First-principles data

Q: What does r2SCAN+rVV10 give for Li2TiCl6 (lithium titanium chloride) (P-31m)?
A: The net spin moment is 0.00 μB/atom.

Task: estimate the r2SCAN result for Y2ZrO5 (yttrium zirconium oxide) (P2_1/c).
Answer: net spin moment 0.00 μB/atom

Task: estimate the r2SCAN result for Cs3SCl (Pnma).
Answer: net spin moment 0.00 μB/atom

Q: What does r2SCAN+U give for the (100) surface of SrMg6MnO8 (P4/mmm) (remark: may be polar)?
A: The E_surf is 0.45 J m-2.

Q: What does r2SCAN give for a (110)-oriented surface of Ti2NbSn intermetallic (Fm-3m)?
A: The E_surf is 1.79 J m-2.

Task: estimate the r2SCAN, from the optical spectrum result for SmCdGa intermetallic (P-62m).
Answer: plasma frequency ωp of the free electrons 1.52 eV

Task: estimate the Boltzmann equation in the hybrid HSE06 result for CdGeO3 ilmenite (R-3).
Answer: ratio of coherences' conductivity κC to total lattice thermal conductivity at 300 K (Boltzmann equation, HSE06) 3.95 %, κL anisotropy (max/min) at 300 K from the HSE06 phonon BTE 1.39, HSE06-BTE phonon thermal conductivity at 300 K, minimised over all directions 6.56 W/m-K, mean relative phonon linewidth at 300 K (HSE06) 1.8 % and HSE06 lattice thermal conductivity κ_lat at 300 K, averaged over x, y and z 8.26 W/m-K

Task: estimate the r2SCAN result for Pb2Ti3O8 (lead titanium oxide) (C2/m).
Answer: calculated density 6.31 g/cm3, energy relative to competing phases 26 meV atom⁻¹ and atomization energy per atom 5.96 eV/atom

Q: What does r2SCAN give for Y2NiIn8 intermetallic (P4/mmm)?
A: The bulk modulus B0 is 68 GPa.

Task: estimate the r2SCAN result for NaGe2N3 (Cmc2_1).
Answer: lattice thermal conductivity κa at 300 K from r2SCAN BTE calculations 25.00 W/m-K, b-axis lattice thermal conductivity at 300 K from the Boltzmann transport equation with r2SCAN 31.48 W/m-K, κph ∥ c (300 K, BTE, r2SCAN) 32.79 W/m-K, Λ50 at 300 K (phonon BTE, r2SCAN) 171.2 nm, directionally averaged lattice thermal conductivity κl at 300 K for a monoisotopic composition (Peierls–Boltzmann equation, r2SCAN) 30.60 W/m-K and r2SCAN BTE 4ph share of heat-carrying phonon scattering at T = 300 K 6.2 %

Task: estimate the r2SCAN, from the Fermi surface result for A15 Mo3Pt (Pm-3n).
Answer: ⟨ωp⟩ 4.82 eV

Q: What does vdW-DF-cx give for CsMgP (P4/nmm)?
A: The net spin moment is 0.00 μB/atom.